Calculated properties

crystal	space group	case	functional	remark	calculated direct band gap [eV]	experiment
KCuTe	P-6m2, hexagonal	-	r²SCAN	-	1.063	-
(110)-oriented cubic CaAuBi surface	-	slab thickness = 4.8 Å	r²SCAN	doubtful: the gap is so narrow that the bands may be crossed or inverted	0.087	-
NaCuZrTe3	Pnma	(100) surface, 7.4 Å film	HISS	-	0.763	-
Cs2CuAuBr6	I4/mmm, tetragonal	-	GGA-PBEsol	-	0.534	-
MgCd4Se5	Cm	(010) surface, 4.3 Å film	HSE12s	-	3.003	-
(100)-oriented CaFeCoC2 surface	I-4m2, tetragonal	slab thickness = 6.8 Å	LDA	doubtful: the gap is so narrow that the bands may be crossed or inverted	0.194	-
K2CuVS4	Fddd, orthorhombic	-	r²SCAN	-	1.674	-
(001)-oriented cotunnite PbCl2 surface	-	slab thickness = 10.0 Å	LDA	-	2.666	bulk PbCl2 (orthorhombic, Pnma): band gap = 4.86 eV (5 K, from n=1 and n=2 excitons, assumed hydrogenic, exciton series)